Simulation summary

DFT-r2SCAN gives LaAuOTe in Cmme a shortest La–O distance of 2.42 Å and a shortest Au–Te distance of 2.65 Å.
r2SCAN+rVV10 gives C12H4B2Br2Cl4 in C2/c an elastic stiffness C44 of 5.8 GPa, an elastic stiffness C55 of 11.4 GPa, an elastic stiffness C66 of 3.8 GPa, an elastic stiffness C15 of -1.1 GPa, an elastic stiffness C25 of 4.0 GPa and an elastic stiffness C35 of -1.0 GPa.
DFT-r2SCAN gives ScZrAu2 in P4/mmm a product of resistivity and electron mean free path along the least favourable axis of 27.1 ×10⁻¹⁶ Ω m² and a degree of transport spin polarisation of -1 %.
DFT-r2SCAN predicts that FePd15Bi4 in P4/mmm has a shortest Fe–Pd distance of 2.71 Å, a closest Pd–Pd contact distance of 2.71 Å and a shortest Pd–Bi distance of 2.85 Å.